When the point defect Li_Co (next to 3 B) in tau-Co23B6 (1 of 23 replaced) is calculated with PBEsol+DMFT, the max. long-lived d moment (PM state) is 1.329 Bohr magnetons and the maximum equal-time d-shell moment is 1.789 Bohr magnetons.
We ran PBEsol+DMFT on Al1 Co1 Ir1 V1 (space group F-43m) and found that its max. long-lived d moment (PM state) is 1.195 Bohr magnetons and its maximum equal-time d-shell moment is 1.850 Bohr magnetons.
We ran PBEsol+DMFT on the point defect Si_O (site 2 of 5) in β-magnesium molybdate (1 of 32 replaced) and found that its max. long-lived d moment (PM state) is 0.910 Bohr magnetons and its maximum equal-time d-shell moment is 1.726 Bohr magnetons.
When a (10-10)-oriented Co2 Mo1 surface (space group P63/mmc) (4.0 Å slab) is calculated with PBEsol+DMFT, the max. long-lived d moment (PM state) is 0.607 Bohr magnetons, the maximum equal-time d-shell moment is 1.818 Bohr magnetons and the ratio of the quasiparticle effective mass to the band mass is 1.649.
We ran PBEsol+DMFT on Ca substituting for Mg in Mg2NiAl3 (space group P63/mmc) (25% Ca) and found that its max. long-lived d moment (PM state) is 0.033 Bohr magnetons and its maximum equal-time d-shell moment is 0.961 Bohr magnetons.
When Br4 Cd1 Mn1 (space group R-3m) is calculated with PBEsol+DMFT, the max. long-lived d moment (PM state) is 4.877 Bohr magnetons and the maximum equal-time d-shell moment is 4.889 Bohr magnetons.
We ran PBEsol+DMFT on Al substituting for Pt (next to 6 Fe, 6 Mn, 1 Pd and 1 Pt) in Mn3Fe6Pt2Pd (space group Pmm2) (1 in 4) and found that its max. long-lived d moment (PM state) is 3.642 Bohr magnetons and its maximum equal-time d-shell moment is 3.780 Bohr magnetons.
When a neutral H interstitial in KMnSbCl6 (space group P312) (27-atom cell) is calculated with PBEsol+DMFT, the max. long-lived d moment (PM state) is 4.865 Bohr magnetons and the maximum equal-time d-shell moment is 4.878 Bohr magnetons.
When Co2 In1 Ta1 (space group Fm-3m) is calculated with PBEsol+DMFT, the max. long-lived d moment (PM state) is 0.565 Bohr magnetons, the maximum equal-time d-shell moment is 1.483 Bohr magnetons and the ratio of the quasiparticle effective mass to the band mass is 2.030.
We ran PBEsol+DMFT on a neutral Te vacancy in CrPd5Te (space group P4/mmm) (28-atom cell) (remark: not the ground state) and found that its max. long-lived d moment (PM state) is 4.391 Bohr magnetons and its maximum equal-time d-shell moment is 4.471 Bohr magnetons.
We ran PBEsol+DMFT on the (100) surface of LiVF4 (space group Cmmm) (9.6 Å film) and found that its max. long-lived d moment (PM state) is 1.964 Bohr magnetons and its maximum equal-time d-shell moment is 2.111 Bohr magnetons.
We ran PBEsol+DMFT on Mn10B4GaGe (space group I422) and found that its max. long-lived d moment (PM state) is 1.740 Bohr magnetons and its maximum equal-time d-shell moment is 2.557 Bohr magnetons.
We ran PBEsol+DMFT on Mg2PbMnO6 (space group R3) and found that its max. long-lived d moment (PM state) is 2.977 Bohr magnetons and its maximum equal-time d-shell moment is 3.184 Bohr magnetons.
When a (100)-oriented Ba1 Ni2 Sb1 Sn1 surface (space group P4/nmm) (4.5 Å slab) is calculated with PBEsol+DMFT, the max. long-lived d moment (PM state) is 0.136 Bohr magnetons, the maximum equal-time d-shell moment is 0.974 Bohr magnetons and the ratio of the quasiparticle effective mass to the band mass is 1.321.
When the point defect Au_Pt in L12 PtNi3 (space group Pm-3m) (1 of 8 replaced) is calculated with PBEsol+DMFT, the max. long-lived d moment (PM state) is 0.348 Bohr magnetons and the maximum equal-time d-shell moment is 1.056 Bohr magnetons.
When a neutral Rb vacancy in Rb2MnSe2 (space group Ibam) (30-atom cell) is calculated with PBEsol+DMFT (remark: not the ground state), the max. long-lived d moment (PM state) is 4.768 Bohr magnetons and the maximum equal-time d-shell moment is 4.793 Bohr magnetons.
We ran PBEsol+DMFT on the point defect Ga_B in B2 Mn2 Y1 (space group I4/mmm) (1 of 10 replaced) and found that its max. long-lived d moment (PM state) is 1.431 Bohr magnetons and its maximum equal-time d-shell moment is 2.374 Bohr magnetons.
When TaW2Mo2 (space group R-3m) is calculated with PBEsol+DMFT, the max. long-lived d moment (PM state) is 0.074 Bohr magnetons, the maximum equal-time d-shell moment is 1.735 Bohr magnetons and the ratio of the quasiparticle effective mass to the band mass is 1.035.
When Au1 Ho1 Ni4 (space group F-43m) is calculated with PBEsol+DMFT, the max. long-lived d moment (PM state) is 0.192 Bohr magnetons and the maximum equal-time d-shell moment is 1.015 Bohr magnetons.
We ran PBEsol+DMFT on the point defect Sc_Hf (site 4 of 4) in ordered Hf0.875Ti0.125C (space group C2/m) (Sc doping level: 14.3%) and found that its max. long-lived d moment (PM state) is 0.039 Bohr magnetons and its maximum equal-time d-shell moment is 1.467 Bohr magnetons.
We ran PBEsol+DMFT on Ga1 N2 Si1 V4 (space group P-6m2) and found that its max. long-lived d moment (PM state) is 0.263 Bohr magnetons and its maximum equal-time d-shell moment is 1.847 Bohr magnetons.
When Cu4 Mn1 Pd1 (space group F-43m) is calculated with PBEsol+DMFT, the max. long-lived d moment (PM state) is 3.892 Bohr magnetons and the maximum equal-time d-shell moment is 3.976 Bohr magnetons.
When the point defect Ag_Ti (6-fold site) in eta-Ti4Cu2O (1 of 16 replaced) is calculated with PBEsol+DMFT, the max. long-lived d moment (PM state) is 0.453 Bohr magnetons and the maximum equal-time d-shell moment is 1.690 Bohr magnetons.
When a (100)-oriented La1 Mn2 N1 Si1 surface (space group Cmcm) (7.6 Å slab) is calculated with PBEsol+DMFT (remark: not the ground state), the max. long-lived d moment (PM state) is 3.070 Bohr magnetons and the maximum equal-time d-shell moment is 3.352 Bohr magnetons.
We ran PBEsol+DMFT on Cr1 Rh2 (space group P63/mmc) and found that its max. long-lived d moment (PM state) is 0.320 Bohr magnetons, its maximum equal-time d-shell moment is 2.096 Bohr magnetons and its ratio of the quasiparticle effective mass to the band mass is 1.276.
When the neutral point defect Pb_Pd in PbPdO2 (lead palladium oxide) (space group Imma) (32-site supercell) is calculated with PBEsol+DMFT, the max. long-lived d moment (PM state) is 0.026 Bohr magnetons and the maximum equal-time d-shell moment is 0.880 Bohr magnetons.
When a (010)-oriented Ag2 Al1 Mn2 S6 surface (space group C2/m) (15.2 Å slab) is calculated with PBEsol+DMFT, the max. long-lived d moment (PM state) is 3.643 Bohr magnetons and the maximum equal-time d-shell moment is 3.800 Bohr magnetons.
When the point defect Sn_Ti (site 1 of 2) in In1 O2 Ti4 Zn1 (space group P-6m2) (1 of 16 replaced) is calculated with PBEsol+DMFT, the max. long-lived d moment (PM state) is 0.328 Bohr magnetons and the maximum equal-time d-shell moment is 1.648 Bohr magnetons.
We ran PBEsol+DMFT on Ni1 Rh1 Sb2 Sr1 (space group P4/nmm) and found that its max. long-lived d moment (PM state) is 0.130 Bohr magnetons, its maximum equal-time d-shell moment is 1.133 Bohr magnetons and its ratio of the quasiparticle effective mass to the band mass is 1.172.
When WC-type vanadium(III) nitride (space group P-6m2) is calculated with PBEsol+DMFT, the max. long-lived d moment (PM state) is 0.032 Bohr magnetons, the maximum equal-time d-shell moment is 1.667 Bohr magnetons and the ratio of the quasiparticle effective mass to the band mass is 1.234.
We ran PBEsol+DMFT on a (010)-oriented monoclinic wolframite scandium orthoniobate surface (5.7 Å slab) and found that its max. long-lived d moment (PM state) is 0.000 Bohr magnetons and its maximum equal-time d-shell moment is 1.385 Bohr magnetons.
We ran PBEsol+DMFT on the point defect Cd_Zn in Co3 Sc4 Zn1 (space group P4/mmm) (1 of 4 replaced) and found that its max. long-lived d moment (PM state) is 0.300 Bohr magnetons and its maximum equal-time d-shell moment is 1.451 Bohr magnetons.